At the r2SCAN level, the BiCaMg (100) surface (I4/mmm) (thickness t = 9.0 Å) shows a theoretical band gap Eg of 0.0 eV.
At the HSE06 level, the (11-20) surface of La2Cu2GeSn (P-6m2) (8.8 Å film) shows a theoretical band gap Eg of 0.0 eV.
According to HSEsol+SOC, the Ga3In2P5 (100) surface (I-4m2) (thickness t = 7.9 Å) has a theoretical band gap Eg of 1.8 eV. When Ga0.6In0.4P (alloy, F-43m) is measured, the optical gap is 1.85 eV (continuous film 3-3.5 nm thick on GaP(111), made by In ion implantation and annealing, optical absorption edge extrapolation).
At the HSE06 level, the (100) surface of CaPdNiAl5 (Imm2) (9.8 Å film) shows a theoretical band gap Eg of 0.0 eV.
At the LDA level, a two-dimensional crystal of HfTe2 (R-3m) (3-layer stack) shows a theoretical band gap Eg of 0.0 eV.
At the HSE06 level, rhombohedral CrLaO3 (remark: not the ground state) shows a theoretical band gap Eg of 3.6 eV. When CrLaO3 (Pnma) is measured, the band gap is 3.21 eV (powder).
At the PBEsol+D3(BJ) level, Al5GaIn2S4Se2Te2 (Cm) shows a theoretical band gap Eg of 0.3 eV.
According to HSE06, BaSrAg2Sb2Se6 (Pm) has a theoretical band gap Eg of 1.2 eV.
At the r2SCAN level, the FK (110) surface (Pm-3m) (thickness t = 6.7 Å) shows a theoretical band gap Eg of 5.4 eV. Experiment gives bulk FK (rock-salt, Fm-3m) a band gap of 11.0 eV (approximate).
At the PBEsol level, the (11-20) surface of SrAuBi (P-6m2) (14.3 Å film) shows a theoretical band gap Eg of 0.0 eV.
At the HISS level, CCrNa3O7Si (P2_1/m) shows a theoretical band gap Eg of 6.0 eV.
At the TASK level, BeZnSe2 (Pmc21) shows a theoretical band gap Eg of 3.8 eV.
At the PBEsol+DMFT level, HgO14V4Zn3 (C2) shows a theoretical band gap Eg of 2.2 eV.
According to HSEsol+SOC, the AlHg2KS4 (001) surface (I222) (thickness t = 12.7 Å) has a theoretical band gap Eg of 2.9 eV.
According to r²SCAN+SOC, PdRhY2 (Fm-3m) has a theoretical band gap Eg of 0.0 eV.
At the HSE06 level, the NbTa2 (100) surface (I4/mmm) (thickness t = 8.2 Å) shows a theoretical band gap Eg of 0.0 eV.
According to HSEsol, the MgSe2Zn (100) surface (Pmn2_1) (thickness t = 6.1 Å) has a theoretical band gap Eg of 3.2 eV.
At the HSE06 level, the Mg4MnPd5 (110) surface (P4/mmm) (thickness t = 8.5 Å) (remark: not the ground state) shows a theoretical band gap Eg of 0.0 eV.
According to HSE06, the CeRuSn (010) surface (C2/m) (thickness t = 4.8 Å) has a theoretical band gap Eg of 0.0 eV.
At the LDA+SOC level, the Cs2H6NaSc (110) surface (Fm-3m) (thickness t = 9.4 Å) shows a theoretical band gap Eg of 2.3 eV.
According to HSE06, the Br3CsPd (110) surface (C2/c) (thickness t = 6.3 Å) has a theoretical band gap Eg of 2.4 eV.
At the r²SCAN+rVV10 level, the Co2Hf3NiSi3 (11-20) surface (P3m1) (thickness t = 3.9 Å) shows a theoretical band gap Eg of 0.0 eV.
At the LDA level, the Mg2Tl (10-10) surface (P-62m) (thickness t = 21.1 Å) shows a theoretical band gap Eg of 0.0 eV.
According to PBEsol, the CsIrS2 (11-20) surface (P6_3/mmc) (thickness t = 7.5 Å) has a theoretical band gap Eg of 0.6 eV.
At the HSEsol level, the AgPd8Zn2 (001) surface (Immm) (thickness t = 11.9 Å) shows a theoretical band gap Eg of 0.0 eV.
At the HSE06 level, the GaGeMn (100) surface (I4/mmm) (thickness t = 7.8 Å) shows a theoretical band gap Eg of 0.0 eV.
At the r2SCAN level, the (110) surface of RhPd8 (I4/mmm) (17.4 Å film) shows a theoretical band gap Eg of 0.0 eV.
At the PBEsol level, a (001) film of IrRh2 (about 11 Å thick, with Cu for the outermost Ir) shows a theoretical band gap Eg of 0.0 eV.
According to PBEsol+SOC, the Ag2BaSe2SiTe2 (110) surface (Fmm2) (thickness t = 14.5 Å) has a theoretical band gap Eg of 1.1 eV.
According to LDA, PtCo8 (I4/mmm) has a theoretical band gap Eg of 0.0 eV.
According to HSE06, the MoRhTaTi (110) surface (F-43m) (thickness t = 11.1 Å) has a theoretical band gap Eg of 0.0 eV.
According to HSE06, BaGa (I4/mmm) has a theoretical band gap Eg of 0.0 eV.